Within Boltzmann equation in PET-MAD, on a structure that the potential relaxed and DFT didn't, LaCuO2 in R-3m (temperature: 300) is found to have a mean lattice thermal conductivity at 300 K by the Boltzmann equation in a learned potential of 14.74 W/(m K), a lattice thermal conductivity in its best direction at 300 K by the Boltzmann equation in a learned potential of 15.94 W/(m K), a lattice thermal conductivity in its worst direction at 300 K by the Boltzmann equation in a learned potential of 14.14 W/(m K), a ratio of the best direction's lattice thermal conductivity to the worst's at 300 K by the Boltzmann equation in a learned potential of 1.13, a mean lattice thermal conductivity with one isotope of each element at 300 K by the Boltzmann equation in a learned potential of 14.79 W/(m K) and a mean width of the phonons, as a share of their frequency, at 300 K by the Boltzmann equation in a learned potential of 2.61 %. Within Boltzmann equation in PET-MAD, on a structure that the potential relaxed and DFT didn't, LBO (lithium triborate) (temperature: 300) is found to have a mean lattice thermal conductivity at 300 K by the Boltzmann equation in a learned potential of 4.74 W/(m K), a mean lattice thermal conductivity with one isotope of each element at 300 K by the Boltzmann equation in a learned potential of 4.83 W/(m K), a mean width of the phonons, as a share of their frequency, at 300 K by the Boltzmann equation in a learned potential of 1.60 %, a share of the lattice thermal conductivity that is tunnelling between modes at 300 K by the Boltzmann equation in a learned potential of 13.00 %, a share of the heat-carrying phonons' scattering that is by four-phonon collisions at 300 K by the Boltzmann equation in a learned potential of 9.0 % and a free path beyond which half of the heat is carried at 300 K by the Boltzmann equation in a learned potential of 17.8 nm. As measured, it has a thermal conductivity of 3.5 W/(m K) (single crystal).